Calculated properties

CH3CH2I* → CH2CH2I* + H* on EtCp-precovered Ir(111) (1.9 EtCp/nm²), 1.61 nm² cell
functional: RPBE//rev-vdW-DF2
remark: any barrier to entering the layer is left out; further bonds break past the saddle
apparent activation energy relative to the gas-phase reactant: 0.40 eV

the reaction MoH2Cp2* → MoH2(cyclo[CCHCHCHCH])(Cp)* + H* on Mo(321) precovered with 10.8 NH per nm², 1.67 nm² cell
functional: r2SCAN+rVV10//rev-vdW-DF2
remark: the same calculation in rev-vdW-DF2 missed its lab check on clean surfaces' barriers
apparent activation energy relative to the gas-phase reactant: 0.07 eV